amorphous indium-zinc oxide (1:2 In:Zn), Zn atom (bonded to 4 O at 1.94 to 2.02 Å), defect-free, quenched sample 3 by LAK on r²SCAN geometries (remark: such values missed their lab check; a learned potential made the glass) → quadrupole coupling C_Q of ⁶⁷Zn 16.9 MHz
amorphous gallium-zinc oxide (1:2 Ga:Zn), Zn atom (with a share of the trapped electrons; neighbours O at 1.95, 2.00 and 2.07 Å; nearest metal Ga at 2.41 Å; 4.01 Å from the defect) at interstitial H (charge -1; as a hydroxyl; nearest metals Zn at 2.2 Å, Zn at 2.4 Å, Zn at 2.4 Å, Zn at 2.5 Å and Zn at 2.6 Å) by LAK on r²SCAN geometries (remark: such values missed their lab check; a learned potential made the glass; metals trap two of the electrons, and in HSE06 such forms are almost never as stable as charge +1; includes a lasting rearrangement of the glass) → quadrupole coupling C_Q of ⁶⁷Zn -18.6 MHz, field-gradient asymmetry η 0.30
amorphous indium-zinc oxide (1:5 In:Zn), Zn atom (bonded to 4 O at 1.92 to 2.11 Å), defect-free, quenched sample 5 by LAK on r²SCAN geometries (remark: such values missed their lab check; a learned potential made the glass) → quadrupole coupling C_Q of ⁶⁷Zn -23.9 MHz
amorphous phase of In-Ga-Zn-O with 1:3:6 cation stoichiometry, Zn atom (bonded to 5 O; to 4 O without the defect; 2.45 Å from the defect) at interstitial H (charge -1; as a hydroxyl; nearest metals Zn at 2.4 Å, Zn at 2.4 Å, Ga at 2.6 Å, In at 2.7 Å and Ga at 3.0 Å) by r²SCAN (remark: such values missed their lab check; a learned potential made the glass; metals trap two of the electrons, and in HSE06 such forms are almost never as stable as charge +1; includes a lasting rearrangement of the glass) → quadrupole coupling C_Q of ⁶⁷Zn 23.3 MHz, field-gradient asymmetry η 0.72
amorphous gallium-zinc oxide (1:5 Ga:Zn), Zn atom (bonded to 4 O; 3.61 Å from the defect) at an O vacancy holding two H (charge +2; as one H on metal and a hydroxyl; the missing O was bonded to 1 Ga and 3 Zn; nearest metals Ga at 1.7 Å, Zn at 2.1 Å, Zn at 2.1 Å, Zn at 2.3 Å and Zn at 3.4 Å) by r²SCAN (remark: such values missed their lab check; a learned potential made the glass) → quadrupole coupling C_Q of ⁶⁷Zn 24.4 MHz, field-gradient asymmetry η 0.31
amorphous phase of In-Ga-Zn-O with 1:1:4 cation stoichiometry, Zn atom (bonded to 4 O; 2.30 Å from the defect) at an O vacancy holding one H (charge -1; as H on metal; the missing O was bonded to 1 In and 2 Zn; nearest metals Zn at 1.6 Å, Zn at 1.8 Å, In at 1.8 Å, Zn at 2.8 Å and In at 2.9 Å) by LAK on r²SCAN geometries (remark: such values missed their lab check; a learned potential made the glass; metals trap two of the electrons, and in HSE06 such forms are almost never as stable as charge +1) → quadrupole coupling C_Q of ⁶⁷Zn -31.2 MHz
amorphous Ga-Zn oxide (Ga:Zn = 2:1), Zn atom (bonded to 4 O at 1.85 to 2.06 Å), defect-free, quenched sample 3 by LAK on r²SCAN geometries (remark: such values missed their lab check; a learned potential made the glass) → quadrupole coupling C_Q of ⁶⁷Zn -31.7 MHz
amorphous In-Ga-Zn oxide (In:Ga:Zn = 2:1:3), Zn atom (bonded to 4 O; 2.93 Å from the defect) at an O vacancy holding one H (charge +1; as H on metal; the missing O was bonded to 1 Ga and 2 Zn; nearest metals Ga at 1.8 Å, Zn at 1.9 Å, Zn at 2.1 Å, Zn at 2.9 Å and Ga at 3.3 Å) by LAK on r²SCAN geometries (remark: such values missed their lab check; a learned potential made the glass) → quadrupole coupling C_Q of ⁶⁷Zn 33.7 MHz
amorphous indium-zinc oxide (2:1 In:Zn), Zn atom (bonded to 4 O; 2.83 Å from the defect) at an O vacancy (charge +2; the missing O was bonded to 3 In; nearest metals In at 2.4 Å, In at 2.5 Å, Zn at 2.8 Å, In at 3.2 Å and In at 3.4 Å) by LAK on r²SCAN geometries (remark: such values missed their lab check; a learned potential made the glass) → quadrupole coupling C_Q of ⁶⁷Zn -15.3 MHz
amorphous In-Zn oxide (In:Zn = 1:1), Zn atom (bonded to 4 O; 2.88 Å from the defect) at an O vacancy (charge +2; the missing O was bonded to 2 In and 2 Zn; nearest metals In at 2.2 Å, Zn at 2.3 Å, Zn at 2.5 Å, In at 2.7 Å and Zn at 2.9 Å) by HSE06 on r²SCAN geometries (remark: such values missed their lab check; a learned potential made the glass; includes a lasting rearrangement of the glass) → quadrupole coupling C_Q of ⁶⁷Zn 21.3 MHz
amorphous phase of In-Ga-Zn-O with 1:1:2 cation stoichiometry, Zn atom (bonded to 4 O at 1.92 to 2.05 Å), defect-free, quenched sample 8 by LAK on r²SCAN geometries (remark: such values missed their lab check; a learned potential made the glass) → quadrupole coupling C_Q of ⁶⁷Zn -24.2 MHz
amorphous In-Ga-Zn oxide (In:Ga:Zn = 1:3:2), Zn atom (bonded to 4 O; 3.10 Å from the defect) at interstitial H (charge -1; as H on metal; nearest metals Ga at 1.6 Å, Zn at 2.3 Å, Zn at 2.4 Å, Ga at 2.7 Å and Zn at 3.1 Å) by HSE06 on r²SCAN geometries (remark: such values missed their lab check; a learned potential made the glass; usually not the lowest form at this charge) → quadrupole coupling C_Q of ⁶⁷Zn 20.8 MHz